formula & symmetry & system & method & theoretical lowest direct band-gap energy E$_{dir}$ [eV] \\
\hline
Na4OBrI & I4mm & - & HISS & 4.245 \\
Cd$_{3}$ZnSe$_{3}$Te & Cm & +0.75% strain applied along the [100] axis & DD-RSH-CAM & 1.694 \\